Calculated properties

When the reaction N-H* + MoOCl4 → N-MoOCl3* + HCl on AlN(0001) with 75% of the surface Al atoms bearing NH2 and 25% bearing NH3 (A = 1.00 nm² per cell) is calculated with r²SCAN+rVV10 (remark: other bonds change too; the polar slab has an unscreened field), the product-state length of the newly formed Mo–N bond is 1.77 Å.